{"formula": "InPb2I5", "sg": "Fmmm", "case": "neutral I vacancy (14-fold site), 32-atom cell, from the pure elements", "xc": "DFT-HSE06", "remark": "doubtful: it includes the strain energy of another functional's geometry", "formation energy [eV]": 2.13}
{"formula": "V4AgTe8", "sg": "I-4m2", "case": "neutral Te vacancy (4-fold site), 26-atom cell, from the pure elements", "xc": "SevenNet-l3i5 (machine-learned potential)", "formation energy [eV]": 1.18}
{"formula": "IrZnGa4", "sg": "I4/mcm", "case": "neutral Zn vacancy, 24-atom cell, from the pure elements", "xc": "TM", "remark": "doubtful: it includes the strain energy of another functional's geometry", "formation energy [eV]": 1.27}
{"formula": "cubic WPt12", "sg": "Im-3, cubic", "case": "neutral H_i, 26-atom cell, W-rich", "xc": "DFT-r2SCAN", "formation energy [eV]": 0.23}
{"formula": "monoclinic MgTiTa2O8", "sg": "C2, monoclinic", "case": "neutral V_Ta (8-fold site), 48-atom cell, from the pure elements", "xc": "DFT (LDA)", "remark": "doubtful: it includes the strain energy of another functional's geometry", "formation energy [eV]": 17.97}
{"formula": "orthorhombic CoTeI", "sg": "Pmmn, orthorhombic", "case": "neutral V_I, 24-atom cell, from the pure elements", "xc": "rVV10", "formation energy [eV]": 2.06}
{"formula": "monoclinic In2Ga2BAs5", "sg": "Cm, monoclinic", "case": "neutral V_As (site 5 of 5), 50-atom cell, from the pure elements", "xc": "MACE-MPA-0 (machine-learned potential)", "formation energy [eV]": 0.94}
{"formula": "Hf2TiTe6", "case": "neutral Hf vacancy in a sheet, 27-atom cell, from the pure elements", "xc": "DFT-HSE06", "remark": "doubtful: it includes the strain energy of another functional's geometry", "formation energy [eV]": 5.51}